Pb5S2SeTe2 in I4mm, no. 107 by GGA-PBEsol => 589 nm reflectivity 57.35 %, real part of the complex refractive index at 589 nm 5.407, extinction coefficient κ (λ = 589 nm) 3.108, real part of the complex refractive index at 193 nm 1.148, extinction coefficient κ (λ = 193 nm) 1.759
Pb4SnSTe4 in R-3m by r2SCAN-L (remark: doubtful) => electron effective mass 0.16 m_e
GaPd5P in P4/mmm, no. 123 by PBEsol+DMFT => calculated energy band gap 0.00 eV
Y2GeBr2 in P-3m1, on the lattice of La2GeBr2 by rev-vdW-DF2 => calculated min. direct gap 0.947 eV
V3WS2Se6 in P3m1, no. 156 by PBEsol+DMFT => max. long-lived d moment (PM state) 0.584 μB, max. d-shell μ_inst 1.862 μB, QP mass enhancement 1.556
Mn6Mo3CrV2 in I4mm, no. 107, under 3 GPa pressure by GGA-PBEsol => average volume per atom 11.9 Å³/atom
Cr5W4Nb in P4/mmm, no. 123 by HSE => calculated energy band gap 0.00 eV
GaCd2AgO4 in Ama2, no. 40 by SCAN+rVV10 (remark: doubtful: it includes the strain energy of another functional's geometry) => formation energy from the elements -1.23 eV per atom
Zr2VAu in P4/mmm by GGA-PBEsol => average volume per atom 18.3 Å³/atom
GaNiLa2O6 in C2/m, no. 12, treated as non-magnetic by r²SCAN => E − E(FM start) 380.2 meV per Ni atom
CaSiOSe2 in P212121, no. 19 by r²SCAN => electron effective mass 0.65 m_e
ZrCd6O8 in Fm-3m, no. 225, under 2 GPa pressure by GW (G0W0 from r2SCAN) => calculated min. direct gap 1.335 eV
Cu2Zr2GeSiSb2 in P-4m2, no. 115 by HSE => elastic stiffness c33 128.9 GPa, elastic stiffness c44 62.80 GPa, Poisson's ratio νH in the Hill approximation 0.265, polycrystalline P-wave velocity 5.060 km s⁻¹, transverse sound velocity vt of the polycrystalline aggregate 2.861 km s⁻¹, θD^el 358.6 K
Rb4K8SbAsBi2 in Imm2 by HSE => calculated energy band gap 0.46 eV
NaRbPo in P4/nmm, no. 129 by GGA-PBEsol => wavenumber of the lowest-lying optical phonon at the Brillouin zone centre (negative if imaginary) 40.01 cm^-1, onset energy of strong light absorption (abs. coeff. 10/μm) 2.532 eV, 589 nm reflectivity 21.26 %, real part of the complex refractive index at 589 nm 2.670, extinction coefficient κ (λ = 589 nm) 0.306, real part of the complex refractive index at 193 nm 0.882
Pt4Zr3As4 in I-42m, no. 121, at the lattice parameters of Zr3Pt4Sb4 by HSE => calculated energy band gap 0.74 eV
elpasolite InNaCs2Br6 by r²SCAN => Poisson's ratio νH in the Hill approximation 0.262, polycrystalline P-wave velocity 2.813 km s⁻¹, transverse sound velocity vt of the polycrystalline aggregate 1.598 km s⁻¹, θD^el 161.9 K
FeSc2Mg in P4/mmm, no. 123 by HSE12 (remark: without LO-TO splitting) => highest-frequency Γ mode without LO–TO splitting 297 cm^-1
TaSrO3 in I4/mcm, no. 140, uniaxial strain ∥ [110]: +1.5%, transverse dimensions constant by r²SCAN => density of electronic states g(E) within roughly 0.2 eV on either side of the Fermi level 0.244 states/eV per atom, energy relative to the unstrained structure 2.923 meV atom⁻¹, uniaxial stress σ (positive in tension) 5.053 GPa
Pd5Ni5Ta2 in Pmmm, no. 47 by r²SCAN => a 3.717 Å, b 3.849 Å, length of lattice vector c 11.31 Å, ρ 12.19 g/cc, average nearest-neighbor distance ⟨dNN⟩ 2.621 Å, shortest bond length from Ta to its first coordination sphere 2.550 Å
ReWMoNbSe8 in Pmm2, no. 25, (010) plane strained biaxially by +1.5%, remaining dimensions unchanged by GFN1-xTB (tight binding) => density of electronic states g(E) within roughly 0.4 eV on either side of the Fermi level 0.501 states/eV per atom, energy relative to the unstrained structure 3.472 meV atom⁻¹, mean biaxial stress (tension positive) 1.770 GPa
Pd3Co in Pmmn, no. 59, 90° spiral magnetic order by AM05 => calculated energy band gap 0.00 eV
Li2AgAsSeS3 in Cm, +1.2% biaxial strain in the (100) plane by r²SCAN => energy relative to the unstrained structure 1.294 meV atom⁻¹, mean biaxial stress (tension positive) 0.791 GPa
CrAgTe2 in Cm, no. 8 by MACE-MPA-0 (machine-learned potential) (remark: not the ground state) => formation energy from the elements -0.16 eV per atom